Calculated properties

Formula  Space group  Case  Functional  Result  lab value
ZrAuAl intermetallic  F$\bar{4}$3m  -  DFT (PBEsol)  computed band gap 0.46 eV  -
Pb$_{2}$BiNbO$_{6}$ (lead bismuth niobium oxide)  C2/m  -  MACE-MPA-0 (machine-learned potential)  arithmetic mean of the Voigt and Reuss shear moduli 36.76 GPa; VRH-averaged elastic modulus E 99.72 GPa; Voigt-Reuss-Hill Poisson ratio ν$_{VRH}$ 0.356; longitudinal sound velocity v$_{l}$ (polycrystalline) 4.360 km s⁻¹; polycrystalline transverse sound velocity 2.059 km s⁻¹; Debye temperature from elastic constants 276.3 K  -
LaNi3Cu2  P6/mmm  +2.4% biaxial strain in the (0001) plane, other dimensions held  HSE06 hybrid DFT  lowest optical phonon frequency at Γ (imaginary shown as negative) 34.87 cm-1  -
CaCu$_{2}$SiSe$_{4}$  I$\bar{4}$2m  -  DFT (PBEsol)  lowest optical phonon frequency at Γ (imaginary shown as negative) 24.07 cm-1  -
BaCa$_{2}$Bi$_{2}$ intermetallic  P$\bar{3}$m1  -  DFT (PBEsol)  Debye temperature from elastic constants 169.5 K  -
Mg3Zn2O5  R-3m  -  DFT-LDA  computed minimum direct band gap 2.963 eV  -
In$_{2}$Ga$_{3}$Al$_{2}$P$_{7}$ (indium gallium aluminum phosphide)  R3m  on the lattice of In2Ga3Al2As7  r2SCAN meta-GGA  mean NN distance 2.476 Å; mean distance d$_{avg}$ of the 4 nearest atoms from the P site 2.512 Å  -
α2-trititanium aluminide  -  -  MS-PBEl  E$_{form}$ -0.28 eV per atom  formation enthalpy -23.5 kcal/mol (298 K)